{"formula": "α-alumina", "sg": "R-3c", "case": "Mg_Al-Mg_Al, charge -1, spin 1/2, about C1 symmetry, nucleus: Mg with 6 O at 1.95 to 2.06 Å, part of the defect, 2.02 Å from the atom with the most spin", "xc": "PBEsol on HSE06 geometries", "²⁵Mg nuclear quadrupole coupling constant [MHz]": 3.55, "N↑ − N↓ in the atom's Voronoi cell [electrons]": -0.001}
{"formula": "rhombohedral perovskite lanthanum aluminate", "case": "Cr_Al, minimum-energy configuration at every charge state", "xc": "HSE06", "remark": "rough, as the host's stress is far from linear; the supercell may bias an open shell's anisotropy; not checked against measurements", "strain derivative of the formation energy in charge state 0 under tensile biaxial strain in the (001) plane [meV/%]": -97, "dE_f/dε (uniaxial stress ∥ [100], tensile ε > 0, q = 0) [meV/%]": -21}
{"formula": "clean Al(111) single-crystal surface", "case": "ordered monolayer of the phosphonic acid C6H2F5O3P (R-PO(OH)2 → RPO3H* + ½ H2, R = pentafluorophenyl), coverage 4.15 molecules nm⁻², 2 per surface cell", "xc": "rev-vdW-DF2", "remark": "not checked against measurements; a thicker slab binds a little more weakly", "reaction energy per molecule relative to the uncoated surface and gas-phase molecules (negative = favorable) [eV]": -2.79, "SAM formation energy per area vs the unfunctionalized surface and gas-phase precursor (favorable when negative) [eV/nm²]": -11.6}
{"formula": "bond cleavage in CH3OH* to yield CH3O* and H* on Rh(211) with an acetylacetonate adlayer of 1.7 ligands nm⁻²", "case": "1.78 nm² cell, acac: acetylacetonate", "xc": "harmonic transition-state theory on optB88-vdW//rev-vdW-DF2", "remark": "the same calculation in rev-vdW-DF2 missed its lab check on clean surfaces' barriers; the barrier may be too high, as the path starts above the reactants' lowest state; any barrier to entering the layer is left out", "common logarithm of the reaction probability per surface collision from the gas phase at 300 °C, layer blocking not included": -0.3}